Simulation summary

compound & space group & case & functional & remark & result & lab value \\
\hline
SiC & P-6m2, #187 & +1% uniaxial strain parallel to [1-100] & GFN1-xTB (tight binding) & - & mean electron effective mass 0.84 electron masses & unstrained SiC (α, wurtzite, P63mc): electron mass 0.6 m_e \\
ordered HgS0.5Te0.5 & P4/mmm, #123 & - & DFT-r2SCAN & doubtful: it includes the strain energy of another functional's geometry & formation energy -0.04 eV per atom & - \\
In3Ga2Sb3As2 & Imm2, #44 & - & PET-OMAD-S (machine-learned potential) & - & bulk modulus 48 GPa & - \\
CaMg3O8 & R-3, #148 & - & DFT-r2SCAN & doubtful: it includes the strain energy of another functional's geometry & formation energy -1.97 eV per atom & - \\
ScAu2P2As & P-6m2 & - & DFT (LDA) & - & calculated band gap 0.00 eV & - \\
MnCo3 & Pm-3m & - & MACE-MPA-0 (machine-learned potential) & not the ground state & energy relative to the Pmmm structure -16.63 meV/atom & - \\
ZrSi3O8 & C2, #5 & strained +4.5% in shear between [010] and [100] & DFT-PBEsol & - & energy relative to the unstrained cell 2.648 meV/atom; shear stress 1.087 GPa & - \\
TiPdSi2 & P21/m, #11 & strained +1.2% in shear between [001] and [010] & DFT-PBEsol & - & mean distance to the nearest neighbour 2.419 Å; shortest distance from Ti to its first shell of neighbours 2.554 Å; longest distance from Ti to its first shell of neighbours 2.737 Å & - \\
NbP & I41md, #109 & under biaxial strain of -1.5% in the (110) plane & DFT-PBE & - & strain normal to the (110) plane 0.668 % & - \\
Mn3S2Se & I-4m2, #119 & FM spin arrangement & LAK & - & net magnetic moment 2.50 μB per atom & - \\
VMo3P4 & Pmm2, #25 & +3% uniaxial strain parallel to [001] & DFT-PBE & - & density of states within about 0.2 eV of the Fermi level 0.581 states/eV per atom; energy relative to the unstrained cell 9.427 meV/atom; uniaxial stress, positive in tension 6.954 GPa & - \\
ScB3N4 & Imm2, #44 & under 3 GPa & rev-vdW-DF2 & - & mean electron effective mass 0.57 electron masses & - \\
Zn6S5Se & P3m1, #156 & - & DFT-PBEsol & - & calculated band gap 1.55 eV & - \\
SnSi7C8 & R3m & -0.5% biaxial strain in the (0001) plane & DFT-PBE & - & hole mass (harmonic mean over directions) 0.620 m_e; energy relative to the unstrained cell 0.946 meV/atom; mean in-plane stress, positive in tension -2.645 GPa & - \\
CoAgCuAl & I-4m2 & -2% biaxial strain in the (001) plane & DFT-PBEsol & - & strain normal to the (001) plane 2.680 % & - \\
anatase TiO2 & I41/amd & +0.5% biaxial strain in the (110) plane & RPBE & - & mean electron effective mass 0.62 electron masses & unstrained TiO2 (anatase, I41/amd): electron mass 1 m_e (single crystal) \\
tetragonal LaOCl & - & under biaxial strain of +3% in the (100) plane & DFT-PBE & - & lattice constant c 7.195 Å; density 5.103 g/cm³; mean distance to the nearest neighbour 2.660 Å; shortest distance from O to its first shell of neighbours 2.363 Å; longest distance from O to its first shell of neighbours 2.451 Å; strain normal to the (100) plane -1.974 % & unstrained LaOCl (P4/nmm): density 5.41 g/cm³; unstrained LaOCl (PbFCl type, P4/nmm): a = 4.119, c = 6.883 Å \\
Y2HfTiO7 & Cm, #8 & - & DFT-PBEsol & - & mean distance from the Ti site to its 4 nearest neighbours 1.847 Å & - \\
Hf2WVO8 & Cmmm, #65 & - & DFT-r2SCAN & - & lattice constant a 6.710 Å; lattice constant b 6.764 Å; lattice constant c 6.280 Å; density 8.387 g/cm³; mean distance to the nearest neighbour 1.975 Å & - \\
LuVHg & Fmm2, #42 & - & DFT-r2SCAN & doubtful: it includes the strain energy of another functional's geometry & formation energy -0.14 eV per atom & - \\
KCrP2O7 & C2, #5 & - & DFT-PBE & - & formation energy -2.18 eV per atom & - \\
Al4P2AsSb & Pmm2, #25 & under biaxial strain of -3% in the (010) plane & DFT (LDA) & - & lowest optical phonon at the zone centre (negative if imaginary) 67.68 cm⁻¹ & - \\
ordered Ge0.875Si0.125 & P3m1, #156 & - & GFN1-xTB (tight binding) & without LO-TO splitting & highest zone-center phonon frequency 316 cm⁻¹ & - \\
Al2GaNAs2 & P3m1, #156 & constrained to the Al2GaNP2 lattice & DFT-PBEsol & - & mean distance to the nearest neighbour 2.133 Å; mean distance from the As site to its 4 nearest neighbours 2.329 Å & - \\